Simulation summary

compound  space group  system  functional  interatomic distance for the most elongated Cu–Cu neighbor pair under 8.1% tensile strain [angstrom]  interatomic distance for the most elongated Cu–Cu neighbor pair under 8.8% tensile strain [angstrom]  interatomic distance for the most elongated Cu–Cu neighbor pair under 10% tensile strain [angstrom]
Cu  Fm-3m  ordered alloy with Zn on 1 of 16 Cu sites, neutral Cu15Zn cell of symmetry Im-3m, in tension along [110], other stresses relaxed  DFT (r2SCAN)  2.741  2.758  2.793